{"compound": "Li2VCl6", "space_group": "R-3", "system": "element: V", "method": "r²SCAN+U (U by linear response)", "band gap calculated with r2SCAN+U using its own U and without V [eV]": 1.78}